DFT results

Q: What does r2SCAN on HSE06 geometries give for H at an interstitial site complexed with a F-for-O substitution in θ-Al$_2$O$_3$ (charge +1, spin 1/2, on the O site with 3 Al at a mean 1.83 Å, about C1 symmetry, nucleus: O with 1 H at 1.44 Å and 3 Al at 1.79 to 1.94 Å, 1.44 Å from the atom with the most spin) (remark: this charge is never the stable one; in a test radical the isotropic part was over 25% off the all-electron value)?
A: The isotropic ¹⁷O hyperfine coupling a is -171 MHz and the axial ¹⁷O hyperfine coupling b (A∥ = a + 2b) is -37.0 MHz.

Q: What does PBEsol on HSE06 geometries give for Al on Si's site next to interstitial Na in α-quartz SiO2 in P3221 (charge -1, spin 1/2, about C1 symmetry, nucleus: O with 2 Si at 1.59 to 1.78 Å and 1 Na at 2.39 Å, 1.78 Å from the atom with the most spin) (remark: this charge is never the stable one)?
A: The isotropic ¹⁷O hyperfine coupling a is -123 MHz, the axial ¹⁷O hyperfine coupling b (A∥ = a + 2b) is -15.7 MHz, the quadrupole coupling eQVzz/h of ¹⁷O is -3.71 MHz and the net spin on the atom (in its Voronoi cell) is 0.125 electrons.

Q: What does r2SCAN on HSE06 geometries give for Cd on Mg's site in MgO in Fm-3m (charge +1, spin 1/2, about D2h symmetry, nucleus: O with 5 Mg at 2.12 to 2.16 Å and 1 Cd at 2.14 Å, with the most spin, mean of 2 alike) (remark: in a test radical the isotropic part was over 25% off the all-electron value)?
A: The isotropic ¹⁷O hyperfine coupling a is -35.0 MHz and the axial ¹⁷O hyperfine coupling b (A∥ = a + 2b) is -32.1 MHz.

Task: estimate the HSE06 result for a Zn-for-Ga substitution complexed with an Al-for-Ga substitution in β-Ga$_2$O$_3$ (charge +1, spin 1, on the Ga site with 4 O at a mean 1.84 Å and the Ga site with 6 O at a mean 2.00 Å, about C1 symmetry, nucleus: O with 1 Ga at 1.92 Å, 1 Al at 1.97 Å and 1 Zn at 2.02 Å, with the most spin).
Answer: isotropic ¹⁷O hyperfine coupling a -33.0 MHz, axial ¹⁷O hyperfine coupling b (A∥ = a + 2b) -56.2 MHz, quadrupole coupling eQVzz/h of ¹⁷O -9.99 MHz, field-gradient asymmetry η 0.30, net spin on the atom (in its Voronoi cell) 0.718 electrons and net s spin on the atom (in its PAW sphere) 0.013 electrons

Task: estimate the HSE06 result for Zr on Hf's site next to interstitial Cu in monoclinic HfO2 in P21/c (charge 0, spin 1/2, about C1 symmetry, nucleus: O with 3 Hf at 2.10 to 2.29 Å, 1 Cu at 2.19 Å and 1 Zr at 2.24 Å, 2.24 Å from the atom with the most spin) (remark: this charge is never the stable one).
Answer: isotropic ¹⁷O hyperfine coupling a -40.8 MHz, axial ¹⁷O hyperfine coupling b (A∥ = a + 2b) -10.0 MHz, quadrupole coupling eQVzz/h of ¹⁷O 1.29 MHz, field-gradient asymmetry η 0.52, net spin on the atom (in its Voronoi cell) 0.071 electrons and net s spin on the atom (in its PAW sphere) 0.005 electrons

Task: estimate the r2SCAN on HSE06 geometries result for a N-for-O substitution complexed with a Ga-for-Sn substitution in tetragonal rutile SnO$_2$ (charge -1, spin 1/2, about C2v symmetry, nucleus: O with 2 Sn at 2.03 to 2.04 Å and 1 Ga at 2.04 Å, 2.85 Å from the atom with the most spin, mean of 4 alike) (remark: in a test radical the isotropic part was over 25% off the all-electron value).
Answer: isotropic ¹⁷O hyperfine coupling a -1.55 MHz and axial ¹⁷O hyperfine coupling b (A∥ = a + 2b) -2.21 MHz

Task: estimate the DD-PBE0 on HSE06 geometries result for a Ta-for-Hf substitution complexed with a N-for-O substitution in ZrHfO$_4$ in No. 7 (polar orthorhombic phase, Hf and Zr in alternate (001) planes, charge +1, spin 1/2, on the O site with 2 Hf and 1 Zr at a mean 2.11 Å, about C1 symmetry, nucleus: O with 2 Hf at 2.03 to 2.16 Å and 1 Zr at 2.15 Å, 2.68 Å from the atom with the most spin) (remark: this charge is never the stable one).
Answer: isotropic ¹⁷O hyperfine coupling a -11.8 MHz, axial ¹⁷O hyperfine coupling b (A∥ = a + 2b) -6.77 MHz, quadrupole coupling eQVzz/h of ¹⁷O 1.74 MHz and net spin on the atom (in its Voronoi cell) 0.039 electrons

Task: estimate the r2SCAN on HSE06 geometries result for Zn on La's site in hexagonal La2O3 in P-3m1 (charge +2, spin 3/2, about C3v symmetry, nucleus: O with 5 La at 2.69 to 2.77 Å and 3 O at 2.95 to 3.08 Å, with the most spin, mean of 3 alike) (remark: a lower, rearranged state exists; the ground state is unsure; in a test radical the isotropic part was over 25% off the all-electron value).
Answer: isotropic ¹⁷O hyperfine coupling a -28.6 MHz and axial ¹⁷O hyperfine coupling b (A∥ = a + 2b) -37.8 MHz